First-principles data

According to DFT-r2SCAN, the point defect O_F in lithium hexafluorotitanate (P3̄1m) (doped with 5.56% oxygen) has a computed energy gap between occupied and unoccupied states of 2.250 eV.